Task: estimate the r2SCAN+D3(BJ) result for Bi substituting for Se in GeSe2 (C2/m) (1 in 24).
Answer: substitution energy 1.67 eV

Task: estimate the HSE06 result for P at the Ge position (site 2 of 7) in SnGe11 (R3, #146) (1-in-44 replacement) (remark: doubtful).
Answer: substitution energy 0.75 eV